With DD-PBE0 on HSE06 geometries, we obtain for substitutional technetium on the titanium site (Tc_Ti) in rutile (titanium(IV) oxide) (charge +1, spin 1, about C2 symmetry, nucleus: Ti with 6 O at 1.88 to 2.03 Å, 3.01 Å from the atom with the most spin, mean of 2 alike) (remark: hardly checked against measurements for such a metal) a ⁴⁷Ti Fermi contact term a_iso of -5.04 MHz and an axial component of the ⁴⁷Ti hyperfine tensor, (A∥ − a_iso)/2 of -0.40 MHz.